Computed values

GGA-PBEsol predicts that Be₂CdS₂Se (Cc) has an electron effective mass of 0.42 m_e.
r2SCAN+D3(BJ) gives BrIMg₂Se (C2/m) (remark: doubtful) an electron effective mass of 0.41 m_e.
DFT-LDA predicts that a sheet of HRhS2 (Pmn21) (3 layers) (remark: doubtful) has an electron effective mass of 0.19 m_e.
HSE predicts that AsNa₂Rb (Pmmn) has an electron effective mass of 0.11 m_e.
GGA-PBEsol gives Pb₂SrTe₃ (C2/m) (remark: doubtful) an electron effective mass of 0.15 m_e.
AK13 gives HgMg₂S₂Te (P3m1) an electron effective mass of 0.31 m_e.
r²SCAN predicts that Sr2SiGeH12 (R-3m) has an electron effective mass of 0.32 m_e.
r2SCAN+SOC predicts that C₆Lu₅Sc₃ (P1) (remark: doubtful) has an electron effective mass of 0.23 m_e.